First-principles data

Task: estimate the r2SCAN+rVV10 result for Pb3TeSe8 [R-3m].
Answer: heat of formation -0.10 eV/atom

Q: What does r2SCAN meta-GGA give for Ba3Sc2ZrS7O2 [#12]?
A: The heat of formation is -2.36 eV/atom.